1. NbTe4W (space group #8), iodine dopant on a tellurium site (site 2 of 4), on 1 of 24 sublattice sites: r2SCAN+rVV10 (remark: doubtful: the average over energy may be far from the value at the Fermi level itself, and can even change the other way) D(E) averaged from about 0.4 eV below to about 0.4 eV above E<sub>F</sub> 0.414 states/eV per atom
2. AgSe (space group F-43m), Li substituting for Ag, 1 in 16: r2SCAN+D3(BJ) D(E) averaged from about 0.4 eV below to about 0.4 eV above E<sub>F</sub> 0.787 states/eV per atom
3. Sn<sub>4</sub>GeSi<sub>4</sub>C<sub>3</sub> (space group Cm): DFT (PBE) D(E) averaged from about 0.4 eV below to about 0.4 eV above E<sub>F</sub> 0.152 states/eV per atom
4. ordered InP<sub>0.75</sub>As<sub>0.25</sub> (space group R-3m), neutral P on the In site (next to 6 P), 32-atom simulation cell: r2SCAN+rVV10 D(E) averaged from about 0.4 eV below to about 0.4 eV above E<sub>F</sub> 0.358 states/eV per atom
5. 1T-chromium ditelluride, Br-on-Te substitution, 1 of 18 replaced: DFT (LDA) D(E) averaged from about 0.4 eV below to about 0.4 eV above E<sub>F</sub> 0.502 states/eV per atom, spin polarisation of the electronic states near the Fermi level 47.42 %, total spin moment m<sub>s</sub> of the cell 22.4 Bohr magnetons, largest atomic spin magnetic moment 3.198 Bohr magnetons
6. C15 YIr<sub>2</sub>, Cu-on-Ir substitution, 1 of 16 replaced: DFT (r2SCAN) D(E) averaged from about 0.4 eV below to about 0.4 eV above E<sub>F</sub> 0.646 states/eV per atom
7. ordered Hf<sub>0.25</sub>Ti<sub>0.75</sub>N (space group Pm-3m): DFT (PBE) D(E) averaged from about 0.4 eV below to about 0.4 eV above E<sub>F</sub> 0.419 states/eV per atom
8. CMoN2Nb3 (space group #107), neutral nitrogen antisite on the carbon site, 35-site supercell: DFT (r2SCAN) D(E) averaged from about 0.4 eV below to about 0.4 eV above E<sub>F</sub> 0.432 states/eV per atom
9. Mn<sub>3</sub>Ni<sub>2</sub>Si (space group Fd-3m), neutral Si on the Ni site, 24-atom simulation cell: DFT (r2SCAN) D(E) averaged from about 0.4 eV below to about 0.4 eV above E<sub>F</sub> 0.420 states/eV per atom, spin polarisation of the electronic states near the Fermi level -4.27 %, total spin moment m<sub>s</sub> of the cell 45.34 Bohr magnetons, largest atomic spin magnetic moment 3.624 Bohr magnetons
10. Zr<sub>2</sub>Pt<sub>3</sub>S<sub>3</sub>Se<sub>7</sub> (space group P3m1): r2SCAN+rVV10 D(E) averaged from about 0.4 eV below to about 0.4 eV above E<sub>F</sub> 0.112 states/eV per atom
11. D024 HfPt<sub>3</sub> (space group P6<sub>3</sub>/mmc), Nb-on-Hf substitution (site 1 of 2), 1 of 8 replaced: DFT (PBEsol) D(E) averaged from about 0.4 eV below to about 0.4 eV above E<sub>F</sub> 0.272 states/eV per atom
12. Ti2CN (space group R-3m), neutral N vacancy, 28-atom cell: DFT (PBE) D(E) averaged from about 0.4 eV below to about 0.4 eV above E<sub>F</sub> 0.303 states/eV per atom
13. MoSiC<sub>2</sub> (space group P-4m2), Ga-on-Mo substitution, 1 of 8 replaced: DFT (PBEsol) D(E) averaged from about 0.4 eV below to about 0.4 eV above E<sub>F</sub> 0.584 states/eV per atom
14. HfZr<sub>2</sub>MoB<sub>8</sub> (space group Pmmm), Ta-on-Zr substitution (site 2 of 2), 12.5% Ta doping: DFT (PBEsol) D(E) averaged from about 0.4 eV below to about 0.4 eV above E<sub>F</sub> 0.249 states/eV per atom
15. VSnS<sub>4</sub>, free-standing 2D crystal: DFT (LDA) (remark: doubtful: the average over energy may be far from the value at the Fermi level itself, and can even change the other way) D(E) averaged from about 0.4 eV below to about 0.4 eV above E<sub>F</sub> 0.532 states/eV per atom
16. Pt<sub>3</sub>PdSi<sub>4</sub> (space group Pm), neutral vacant Pt site (site 1 of 3), 32-atom simulation cell: DFT (PBEsol) D(E) averaged from about 0.4 eV below to about 0.4 eV above E<sub>F</sub> 0.244 states/eV per atom